{"compound": "Dy3NiGaS7", "space_group": "P63", "method": "r²SCAN", "paramagnetic Curie temperature θ_p with 4f moments omitted [K]": -116}
{"compound": "Sm3NiGaS7", "space_group": "P63", "method": "r²SCAN", "paramagnetic Curie temperature θ_p with 4f moments omitted [K]": -98}